Formula  Symmetry  System  Theory  Remark  ΔEf [eV]
Cd3Hg2Zn3S8  P3m1  neutral S vacancy (site 6 of 8), 48-atom cell, from the pure elements  BEEF-vdW  doubtful: it includes the strain energy of another functional's geometry  3.09
tetragonal La2ZnIn  P4/mmm, tetragonal  neutral In antisite on the Zn site (In_Zn), 32-atom cell, from the pure elements  vdW-DF3-opt1  doubtful: it includes the strain energy of another functional's geometry  -0.46
hexagonal Sc4InGaN2  P-6m2, hexagonal  neutral In-site vacancy (V_In), 32-atom cell, from the pure elements  PET-OMat-S (machine-learned potential)  -  1.80
orthorhombic Au12AgIn3  Amm2, orthorhombic  neutral In antisite on the Au site (In_Au) (site 2 of 6), 32-atom cell, from the pure elements  WC  doubtful: it includes the strain energy of another functional's geometry  -0.12
CaLa2RuO6  P21/c  neutral La interstitial, 40-atom cell, from the pure elements  r2SCAN+D3(BJ)  doubtful: it includes the strain energy of another functional's geometry  2.17
Ge2Si3C3  Pm  neutral Ge vacancy (site 1 of 2), 32-atom cell, from the pure elements  r2SCAN+SOC  doubtful: it includes the strain energy of another functional's geometry  -0.42
Sc4SiSe3  I4/mmm  neutral Se vacancy (site 2 of 2), 32-atom cell, from the pure elements  hybrid DFT (HSE06)  doubtful: it includes the strain energy of another functional's geometry  4.25
monoclinic GaAl3Sb4  Cc, monoclinic  neutral Sb-site vacancy (V_Sb) (site 4 of 4), 32-atom cell, from the pure elements  vdW-DF-cx  doubtful: it includes the strain energy of another functional's geometry  3.10
MgAg6Al  P-6m2  neutral Ag vacancy (site 1 of 2), 24-atom cell, from the pure elements  DFT (r2SCAN)  -  0.77
cubic CaLaInSn  F-43m, cubic  neutral native Sn interstitial (Sn_i), 32-atom cell, from the pure elements  DFT (LDA)  doubtful: it includes the strain energy of another functional's geometry  0.19
hexagonal Ti6ZnBi  P-6m2, hexagonal  neutral Ti-site vacancy (V_Ti) (site 2 of 2), 24-atom cell, from the pure elements  WC  doubtful: it includes the strain energy of another functional's geometry  1.55
orthorhombic Ca5InSi2  Fmmm, orthorhombic  neutral Ca antisite on the In site (Ca_In), 32-atom cell, from the pure elements  DFT-PBEsol  -  2.15
tetragonal BaAuAl6  P4/mmm, tetragonal  neutral native Al interstitial (Al_i), 32-atom cell, from the pure elements  SCAN+rVV10  doubtful: it includes the strain energy of another functional's geometry  1.13
Ti10PtSb5  I422  neutral Ti vacancy (6-fold site), 32-atom cell, from the pure elements  DFT (r2SCAN)  -  1.76
hexagonal CaLaPt4Sn2  P-6m2, hexagonal  neutral Ca antisite on the La site (Ca_La), 32-atom cell, from the pure elements  hybrid DFT (HSE06)  doubtful: it includes the strain energy of another functional's geometry  0.92
tetragonal Ti4CuAl  P4/mmm, tetragonal  neutral Al antisite on the Cu site (Al_Cu), 24-atom cell, from the pure elements  DFT (LDA)  doubtful: it includes the strain energy of another functional's geometry  -0.42